First-principles data

Al7P4Sb2As in P1 | revTPSS | energy of mixing from Al7P4Sb3 and Al7P4As3 in the R3 structure: 4.860 meV/atom